Crystal	Space group	System	Functional	Remark	Result
HfZrO4	Pc	La on Hf's site, polar orthorhombic phase, Hf and Zr in alternate (001) planes, charge 0, spin 1/2, about C1 symmetry, nucleus: Hf with 7 O at 2.02 to 2.23 Å, 2.2 Å from the atom with the most spin	PBEsol on HSE06 geometries	a lower, rearranged state exists; the defect's images may have set the spin's place; the isotropic part lacks core polarization	isotropic ¹⁷⁷Hf hyperfine coupling a -17.4 MHz; axial ¹⁷⁷Hf hyperfine coupling b (A∥ = a + 2b) -0.42 MHz
anatase titanium(IV) oxide	-	oxygen–titanium divacancy, charge -1, spin 1/2, about Cs symmetry, nucleus: O with 3 Ti at 1.94 to 1.98 Å, 2.65 Å from the atom with the most spin, mean of 2 alike	HSE	this charge is never the stable one	net p spin on the atom (in its PAW sphere) 0.035 electrons
magnesium- and tantalum-codoped wurtzite GaN, with 33.3% and 16.7% of cation sites occupied, respectively	-	no applied stress, one SQS realization with cell contents Ga24Mg16Ta8N48	LDA	not checked against measurements	longitudinal sound speed along c at open circuit 6.10 km/s
amorphous indium gallium oxide with an atomic In:Ga ratio of 1:5	-	O atom (bonded to 3 Ga; 3.17 Å from the defect) at an O vacancy holding one H (charge -1; as H on metal; the missing O was bonded to 3 Ga; nearest metals Ga at 1.6 Å, In at 1.8 Å, Ga at 2.1 Å, Ga at 3.1 Å and Ga at 3.4 Å)	HSE06 on r2SCAN geometries	such values missed their lab check; a learned potential made the glass; metals trap two of the electrons, and in HSE06 such forms are almost never as stable as charge +1	quadrupole coupling C_Q of ¹⁷O 6.34 MHz
clean (110) surface of RuAl	-	W atom (bonded to O and 4 Cl, and to 2 Ru of the surface) of intact adsorbed WOCl4, areal coverage of 1.00 per square nanometer	r2SCAN on r2SCAN+rVV10 geometries	at best metastable, as a reacted form is lower	Bader charge of W (ground state) 1.84 e; Bader charge of W (with the core hole, counting its charge) 1.40 e; adsorbate's gain of Bader electrons with the core hole (which overstates the charge transfer) 1.20
step from cyclo[C(CHCH)CHCHCHCH]* and O* (initial state) to cyclo[C(CHC)CHCHCHCH]* and OH* (final state) on the Rh(111) facet	-	-	r2SCAN+rVV10//rev-vdW-DF2	the same calculation in rev-vdW-DF2 missed its lab check; the slab's lower magnetic state isn't used	activation barrier from the separately adsorbed reactants 1.40 eV
non-crystalline In–Ga–Zn oxide with [In]:[Ga]:[Zn] = 5:1:3	-	O atom (bonded to 2 In and 1 Ga at 1.86 to 2.24 Å), defect-free quenched configuration #2	LAK on r2SCAN geometries	such values missed their lab check; a learned potential made the glass	quadrupole coupling C_Q of ¹⁷O 4.05 MHz
m-phase Hf0.5Zr0.5O2 (P21/c) with a cerium content of 6.25% of all cations	-	coherent with the (111) plane of the polar phase at +2% biaxial strain, in its own most stable orientation, one SQS supercell (Hf15Zr15Ce2O64)	r2SCAN+rVV10	-	effective coordination number of Ce 6.6; mean bond length of Ce 2.251 Å; effective coordination number of Hf 6.7; mean bond length of Hf 2.130 Å; effective coordination number of Zr 6.7; mean bond length of Zr 2.142 Å
CH3C(O)CCHC(CCH)CH(C)CH2(ads) on Ru(10-15)	-	-	rev-vdW-DF2	this method missed its lab check	formation energy (against CH4(g), H2O(g) and H2(g)) 8.66 eV
Si(100)-(2×1) with two H atoms per dimer, one at each end	-	O atom (bonded to 2 Si of the surface) of reacted MoO2Cl2 (split into Cl2HMoO (with H from the slab, on Si) and O (on Si)), areal coverage of 0.85 per square nanometer	r2SCAN ΔSCF on r2SCAN+rVV10 geometries	its lab check passed, but had no case like this; other products may be lower	core-level O 1s binding energy (from the vacuum level of the adsorbate-free surface, calibrated to one measured line) 535.77 eV
chlorine-terminated germanium (111) with one Ge-Cl bond per top-layer atom	-	etch step (*Ge)3GeCl + MeOH(g) → (*Ge)3Ge(OCH3) + HCl(g) (MeOH replacing Cl), simulation cell of 1.25 nm²	rev-vdW-DF2//r2SCAN+rVV10	r2SCAN+rVV10 missed its lab check on barriers	activation barrier (from the adsorbed state) 0.99 eV; transition-state energy (relative to the separated reactants) 0.81 eV; reverse barrier (from the adsorbed products) 0.55 eV; overall barrier (largest rise from any state to a later one, desorption included) 0.99 eV
hcp Os (21-31) twin boundary	-	-	r2SCAN + Landauer transport	this method missed its lab check	specific resistance 1.26 fΩ m²; mean electron reflection probability 60.7 %; Landauer conductance per area 0.4803 ×10¹⁵ S/m²